{"formula": "GdGe39SbTe8Se31", "sg": "No. 1", "xc": "r²SCAN", "calculated band gap [eV]": 1.0}